Formula	System	Theory	Remark	Quadrupole coupling eQVzz/h of ¹⁷O [MHz]	Field-gradient asymmetry η
monoclinic HfO2	C_O–V_O complex, charge +1, spin 1/2, on the O site with 4 Hf at a mean 2.20 Å and the O site with 3 Hf at a mean 2.08 Å, about C1 symmetry, nucleus: O with 4 Hf at 2.13 to 2.31 Å, 2.65 Å from the atom with the most spin	DFT-HSE06	this charge is never the stable one; the sign means little, as η is near 1	-0.93	0.92